Computed values

We ran r2SCAN meta-GGA on monoclinic MgP4 in P21/c, monoclinic and found that its first moment of the normalized magnesium partial phonon density of states is 217 cm⁻¹ and its first moment of the normalized phosphorus partial phonon density of states is 303 cm⁻¹. We ran r²SCAN+rVV10 on rhombohedral Mn3PtS8 in R-3m, rhombohedral and found that its first moment of the normalized manganese partial phonon density of states is 225 cm⁻¹, its first moment of the normalized platinum partial phonon density of states is 140 cm⁻¹ and its first moment of the normalized sulfur partial phonon density of states is 266 cm⁻¹. We ran r2SCAN meta-GGA on Suzuki-type Li6MgBr8 in Fm-3m, cubic and found that its first moment of the normalized lithium partial phonon density of states is 206 cm⁻¹, its first moment of the normalized magnesium partial phonon density of states is 222 cm⁻¹ and its first moment of the normalized bromine partial phonon density of states is 95 cm⁻¹. We ran r2SCAN meta-GGA on orthorhombic Cu3Si in Pmmn, orthorhombic and found that its first moment of the normalized copper partial phonon density of states is 160 cm⁻¹ and its first moment of the normalized silicon partial phonon density of states is 261 cm⁻¹.